Calculated properties

adsorbate-free Ru (0001) facet, surface Ru atom (bonded to H and 9 Ru, and to C of the adsorbate; 0.1 Å above the adsorbate-free surface's top heavy atom; one of 2 alike) beside reacted SiH3(NEt2) (split into C4H10NSi (on Ru) and 3 × H (on Ru)), at a coverage of 0.99/nm²; RPBE ΔSCF on r²SCAN+rVV10 geometries (remark: its lab check passed, but had no case like this; other products may be lower); core-level Ru 3d5/2 binding energy (from the Fermi level, calibrated to one measured line) 279.82 eV; core-level Ru 3d5/2 binding-energy shift (relative to the substrate's own line) -0.18 eV